PBE+D3(BJ) predicts that InGaTe2 [P63mc, no. 186] has a lowest zone-centre optic mode frequency (negative when imaginary) of 18.23 1/cm.
PBE+D3(BJ) predicts that WSTe [R3m, no. 160] has a lowest zone-centre optic mode frequency (negative when imaginary) of 152.8 1/cm, an average ε_∞ of 14.97 and a directionally averaged long-wavelength refractive index of 3.870.
DFT (PBE) gives tetragonal BaTiO3 ((001) plane strained biaxially by +2%, remaining dimensions unchanged) a lowest zone-centre optic mode frequency (negative when imaginary) of -229.8 1/cm.
DFT (PBEsol) predicts that HfGe2TiO8 [C2/m, no. 12] has a lowest zone-centre optic mode frequency (negative when imaginary) of 94.64 1/cm, an average ε_∞ of 5.309 and a directionally averaged long-wavelength refractive index of 2.304.
DFT (PBEsol) gives YAlO3 [R-3c, no. 167] (remark: doubtful) a lowest zone-centre optic mode frequency (negative when imaginary) of 12.42 1/cm.
Measurements on unstrained WS2 (3R, R3m) find an electronic permittivity of 6.8 (along c, from reflectance at 0.83 um, at liquid-nitrogen temperature). PBE+D3(BJ) predicts that WS2 [P63/mmc, no. 194] (biaxially strained by -1.5% in the (0001) plane) has a lowest zone-centre optic mode frequency (negative when imaginary) of 30.70 1/cm and an average ε_∞ of 11.53.
MACE-MPA-0 (machine-learned potential) gives Na2ScTa2O8 [P4/mmm] a lowest zone-centre optic mode frequency (negative when imaginary) of -285.8 1/cm.
MACE-MPA-0 (machine-learned potential) predicts that RuCoNiSi6 [I4mm, no. 107] has a lowest zone-centre optic mode frequency (negative when imaginary) of 115.8 1/cm.
PET-MAD-S 1.6 (machine-learned potential) predicts that LiInTe2 [P3m1, no. 156] ((0001) plane strained biaxially by +2.25%, remaining dimensions unchanged) has a lowest zone-centre optic mode frequency (negative when imaginary) of 35.58 1/cm.
PET-OMat-S (machine-learned potential) predicts that Zr3Si3N8 [R3] has a lowest zone-centre optic mode frequency (negative when imaginary) of 107.2 1/cm.
PET-OMat-S (machine-learned potential) gives Mn3Co3Ga2 [P-4m2, no. 115] a lowest zone-centre optic mode frequency (negative when imaginary) of 129.6 1/cm.
PET-MAD-S 1.6 (machine-learned potential) gives wurtzite InSb ((10-10) plane strained biaxially by +2%, remaining dimensions unchanged) a lowest zone-centre optic mode frequency (negative when imaginary) of 36.30 1/cm.
SevenNet-0 (machine-learned potential) gives YSc2In2N5 [Immm, no. 71] a lowest zone-centre optic mode frequency (negative when imaginary) of 95.66 1/cm.
r²SCAN+D3(BJ) predicts that alpha-SnO [P4/nmm, no. 129] ((001) plane strained biaxially by +2.4%, remaining dimensions unchanged) has a lowest zone-centre optic mode frequency (negative when imaginary) of 107.3 1/cm.
MACE-MPA-0 (machine-learned potential) gives HfZr2GeS8 [P-4m2, no. 115] a lowest zone-centre optic mode frequency (negative when imaginary) of -39.70 1/cm.
PET-OMat-S (machine-learned potential) gives La2ScAlO6 [Pm, no. 6] a lowest zone-centre optic mode frequency (negative when imaginary) of 80.79 1/cm.